V_O with added N near the a-Al₂O₃/a-InGaZn₄O₇ interface, 0.2 Å from interface 2 on the amorphous InGaZn₄O₇ side / r2SCAN (remark: one site in one model; the glass itself may hold the carrier; the same calculation in HSE06 missed its lab check) / transition level above valence band of amorphous InGaZn4O7 (+2/0) 0.76 eV
near-interfacial O_i defect in an a-HfO₂/a-InGaZn₄O₇ stack, distance to interface 1 = 1.2 Å, in a-HfO₂, CN(O) = 2 at q = +2, CN(Hf) = 2 and CN(Zn) = 1 at q = -2 / HSE06 (remark: one site in one model; the glass itself may hold the carrier; includes a wider rearrangement of the stack; the defect moves or rebonds away from this site; this method missed its lab check) / transition level above valence band of amorphous InGaZn4O7 (0/-2) 1.95 eV / transition level below conduction band of amorphous InGaZn4O7 (0/-2) 0.52 eV / transition level above valence band of amorphous HfO2 (0/-2) 1.69 eV / transition level below conduction band of amorphous HfO2 (0/-2) 3.87 eV